DFT results

Crystal  System  Method  Remark  Result
aqueous cleavage of the Ti-N bond of Ti(OOH)(OH)2-NHTi(OH)3 (a cluster model of titanium nitride in peroxide) by water  microsolvated by 3 additional waters, hydrolysis in pure water  ωB97M-V/C-PCM//B3LYP-D4  this method missed its lab check; the metal has fewer neighbors than in many solids, so may react far more easily than its film; the metal may hold too few waters; ωB97M-V's barriers on metals are below measured ones; forms with a further bridge, which can be much lower, were left out  Gibbs energy of activation at 25 °C taken as the largest increase from the reactants or any preceding minimum 15.9 kJ/mol; log10 of the Eyring rate constant per bond (s⁻¹) in pure water at 25 °C 10.0
aqueous cleavage of the Sn-O bond of Sn(OH)3-OGa(OH)2(H2O) (a cluster model of an oxide of In, Ga, Zn or Sn, such as IGZO or ITO) by oxalic acid  explicit solvation by 3 further H2O, 1 mol dm⁻³ etchant, mechanism in which the metal first coordinates the new ligand  ωB97M-V/C-PCM//B3LYP-D4  this method missed its lab check; the metal has fewer neighbors than in many solids, so may react far more easily than its film; the metal may hold too few waters; ωB97M-V's barriers on metals are below measured ones; forms with a further bridge, which can be much lower, were left out  Gibbs energy of activation at 25 °C taken as the largest increase from the reactants or any preceding minimum 63.3 kJ/mol; log10 of the per-bond transition state theory rate in s⁻¹ at 25 °C in 1 M etchant 1.7
wet chemical oxidation of the Ge-Si bond in SiGe (cluster model Ge(SiH3)(OH)2-SiH3) by HO2⁻ in water  1 further explicit water, etchant at 1 mol/L, multistep oxidation  LC-ωPBE-D3(BJ)/SMD//B3LYP-D4  this method missed its lab check; with so few waters the separated reactants lie too high, so the etchant seems too reactive; ωB97M-V's barriers for Ge and SiGe are far above those from measured etch rates  Gibbs energy of activation at 25 °C taken as the largest increase from the reactants or any preceding minimum 49.9 kJ/mol; log10 of the per-bond transition state theory rate in s⁻¹ at 25 °C in 1 M etchant 4.0
water attack on the SiN_x model cluster Si(NHSiH3)2F-NHSiH3 in the aqueous phase with rupture of the Si–N bond  3 additional explicit water molecules, pure water, associative mechanism  ωB97M-V/C-PCM//B3LYP-D4  this method missed its lab check; ωB97M-V's Si-N barriers are far below those from measured etch rates  Gibbs energy of activation at 25 °C taken as the largest increase from the reactants or any preceding minimum 76.4 kJ/mol; log10 of the Eyring rate constant per bond (s⁻¹) in pure water at 25 °C -0.6
aqueous reaction of water with the GeO2 model cluster Ge(OH)2F-OGe(OH)3 that breaks the Ge–O bond  3 additional explicit water molecules, pure water, associative mechanism  LC-ωPBE-D3(BJ)/SMD//B3LYP-D4  this method missed its lab check  Gibbs energy of activation at 25 °C taken as the largest increase from the reactants or any preceding minimum 23.0 kJ/mol; log10 of the Eyring rate constant per bond (s⁻¹) in pure water at 25 °C 8.8
the aqueous cleavage of the Si-N bond of SiH3-NHSiH3 (a cluster model of hydrogen-rich nitride or polysilazane) by acid hydrolysis with H3O⁺  3 further explicit waters, etchant at 1 mol/L, an alternative to the lowest path found, associative path  PBE0-D3(BJ)/SMD//B3LYP-D4  this method missed its lab check; rough, as a constrained structure stands in for a saddle; ωB97M-V's Si-N barriers are far below those from measured etch rates  Gibbs energy of activation at 25 °C taken as the largest increase from the reactants or any preceding minimum 38.2 kJ/mol
the aqueous cleavage of the Si-Cl bond of SiCl2(OH)-Cl by acid hydrolysis with H3O⁺  3 further explicit waters, etchant at 1 mol/L, associative path  ωB97M-V/C-PCM//B3LYP-D4  this method missed its lab check; probably too high, as the hydronium must stay beside the bond  Gibbs energy of activation at 25 °C taken as the largest increase from the reactants or any preceding minimum 85.8 kJ/mol; log10 of the per-bond transition state theory rate in s⁻¹ at 25 °C in 1 M etchant -2.2
reaction in which H2O2 in water oxidizes the gallium–arsenic bond of the GaAs model cluster Ga(OH)2(H2O)-AsH2  1 further explicit water, etchant at 1 mol/L, an alternative to the lowest path found, multistep oxidation  LC-ωPBE-D3(BJ)/SMD//B3LYP-D4  this method missed its lab check; rough, as a constrained structure stands in for a saddle; the metal has fewer neighbors than in many solids, so may react far more easily than its film; the metal may hold too few waters; ωB97M-V's barriers on metals are below measured ones  Gibbs energy of activation at 25 °C taken as the largest increase from the reactants or any preceding minimum 136.5 kJ/mol
HF-aided reaction of SiF3-NHSiH3 (SiN cluster model) with liquid water to break the Si-N bond  with 3 extra explicit water molecules and 1 M etchant, via an associative route other than the lowest route identified  LC-ωPBE-D3(BJ)/SMD//B3LYP-D4  this method missed its lab check; rough, as a constrained structure stands in for a saddle; ωB97M-V's Si-N barriers are far below those from measured etch rates  Gibbs energy of activation at 25 °C taken as the largest increase from the reactants or any preceding minimum 73.6 kJ/mol
HF-induced splitting of the Si–N bond in a water-solvated silicon nitride cluster (Si(NHSiH3)2(OH)-NHSiH3)  with 3 extra explicit water molecules and 1 M etchant, via an associative route  PBE0-D3(BJ)/SMD//B3LYP-D4  this method missed its lab check; ωB97M-V's Si-N barriers are far below those from measured etch rates  Gibbs energy of activation at 25 °C taken as the largest increase from the reactants or any preceding minimum 53.4 kJ/mol; log10 of the per-bond transition state theory rate in s⁻¹ at 25 °C in 1 M etchant 3.4
NH3-mediated Si–O bond scission in the SiO2 model cluster Si(OH)2F-OSiH3 in water  with 3 extra explicit water molecules and 1 M etchant, via an associative route  LC-ωPBE-D3(BJ)/SMD//B3LYP-D4  this method missed its lab check  Gibbs energy of activation at 25 °C taken as the largest increase from the reactants or any preceding minimum 88.5 kJ/mol; log10 of the per-bond transition state theory rate in s⁻¹ at 25 °C in 1 M etchant -2.7
rupture of the In–O linkage of In(OH)2(H2O)–OSi(OH)3 (a molecular model of indium silicate) on reaction with HF in water  explicit solvation by 3 further H2O, 1 mol dm⁻³ etchant, mechanism in which the metal first coordinates the new ligand  ωB97M-V/SMD//B3LYP-D4  this method missed its lab check; the metal has fewer neighbors than in many solids, so may react far more easily than its film; the metal may hold too few waters; ωB97M-V's barriers on metals are below measured ones; forms with a further bridge, which can be much lower, were left out  Gibbs energy of activation at 25 °C taken as the largest increase from the reactants or any preceding minimum 37.1 kJ/mol; log10 of the per-bond transition state theory rate in s⁻¹ at 25 °C in 1 M etchant 6.3